Computed values

| compound | symmetry | method | result |
|---|---|---|---|
| scandium gallium nitride Sc$_{6}$GaN$_{7}$ | #12 | DFT-PBEsol | G$_{Hill}$ 148.0 GPa; isotropic Young's modulus in the Voigt–Reuss–Hill (VRH) scheme 360.4 GPa |
| TaAlCo4 | F-43m | MACE-MPA-0 (machine-learned potential) | G$_{Hill}$ 76.54 GPa; isotropic Young's modulus in the Voigt–Reuss–Hill (VRH) scheme 205.5 GPa; elastic constant C$_{11}$ 306.5 GPa; elastic constant C$_{12}$ 173.0 GPa; elastic constant C$_{44}$ 83.89 GPa |